Computed values

LuRhSn in P-62m, (10-10) surface, 13.0 Å film | PET-OMat-S (machine-learned potential) | specific surface energy: 1.22 J m-2
Pt5NiCu6 in Immm, Va_Pt[0] (site 3 of 3), 36-atom cell | HSE06 | electronic DOS in a window of about ±0.4 eV centered on the Fermi energy: 0.467 states/eV per atom
BaGaAlTe4(100) in P4/nbm, 8.4 Å film | PET-OMat-S (machine-learned potential) | specific surface energy: 0.15 J m-2
ScAsS3 in Pnma, Sn_As, 1 in 8 | r2SCAN+rVV10 (remark: doubtful: it includes the strain energy of another functional's geometry) | substitution energy E_sub: -0.43 eV
W2S3Te in P2/m | HSE06+D3 | cell parameter a: 5.553 Å | b-axis length: 3.229 Å | c-axis length: 13.17 Å | crystal density: 8.327 g cm⁻³ | average nearest-neighbor distance ⟨d_NN⟩: 2.439 Å | ∠(a, c) of the conventional cell: 92.23 degrees
Zr3RhNi2Ga3 in P-62m, (10-10) surface, 6.0 Å film | PBEsol | electronic DOS in a window of about ±0.2 eV centered on the Fermi energy: 1.330 states/eV per atom
Co3AlSi5 in C2/c, (110) surface, 9.7 Å film | HSEsol | electronic DOS in a window of about ±0.2 eV centered on the Fermi energy: 0.357 states/eV per atom
Fe5PtPd4 in P4/mmm | EV93 | electronic DOS in a window of about ±0.4 eV centered on the Fermi energy: 0.669 states/eV per atom | spin polarization P close to the Fermi level: -58.19 % | highest spin magnetic moment among all atomic sites: 2.991 μ_B